First-principles data

We ran PBE on ZnFeCa in Pmc2$_1$ and found that its magnetization M is 0.0 μ_B/atom.
We ran PBE on CsCl-type AuLi in Pm$\bar{3}$m and found that its density of states N(E) averaged over approximately E$_F$ ± 0.4 eV is 0.233 states/eV per atom and its highest zone-center phonon frequency of the computed cell is 415.9 1/cm.
We ran PBEsol+SOC on Cd$_2$SSe in R$\bar{3}$m (remark: doubtful) and found that its density of states N(E) averaged over approximately E$_F$ ± 0.2 eV is 0.130 states/eV per atom.
When NbTa$_2$N$_3$ in R32 (biaxially strained by +1.6% in the (10$\bar{1}$0) plane) is calculated with r²SCAN, the strain energy per atom is 13.30 meV atom⁻¹ and the mean biaxial stress (tension positive) is 12.05 GPa.
When PbGeTi$_2$O$_6$ in I4mm is calculated with PBE, the calculated band gap E$_g$ is 1.7 eV.
When HfNbO4 in I41md is calculated with r²SCAN, the calculated band gap E$_g$ is 0.0 eV.
When Ti$_2$CS$_2$ in I4/mmm (under an applied pressure of 4 GPa) is calculated with r²SCAN, the calculated band gap E$_g$ is 0.0 eV.
When ScKO$_2$ in I4$_1$/amd is calculated with vdW-DF, the atomic volume is 15 Å³ per atom.